First-principles data

Within r2SCAN+rVV10//rev-vdW-DF2, CH₂C(O)CHCC(a) → CHC(O)CHCC(a) + H(a) on the Rh(100) facet (remark: the same calculation in rev-vdW-DF2 missed its lab check) is found to have a transition-state energy relative to the adsorbed reactant of 0.99 eV.
Within RPBE//rev-vdW-DF2, bond scission in adsorbed CH₃CHCH₂ yielding CH₃CHCH* + H* on the Si/Ti-terminated (131) plane of the C54 polymorph of TiSi₂ (Miller indices for a < b < c) is found to have a transition-state energy relative to the adsorbed reactant of 1.10 eV and a saddle-point energy with respect to the gaseous reactant of 0.66 eV.